First-principles data

Q: What does PBEsol ΔSCF on HSE06 geometries give for a Si atom (bonded to 3 O at 1.63 to 1.65 Å and 1 Si at 2.39 Å; 1.8 Å from the defect's centre; 0.1 Å into the amorphous SiO2 from the interface) at a Si vacancy (charge 0; 0.6 Å into the Si from the interface) in a stack of SiO2 on (001) silicon (model 3) (remark: atoms' shifts narrowly missed their lab check; one small model of the interface; includes a wider rearrangement of the stack; atoms move off their sites; the frozen core made Si's shifts 12% too large in test molecules)?
A: The Si 2p CLS vs. the same atom with the defect absent is 2.85 eV, the initial-state contribution to the Si 2p core-level shift relative to the same atom without the defect is 1.82 eV and the contribution of final-state screening to the silicon 2p XPS shift compared with the same atom without the defect is 1.03 eV.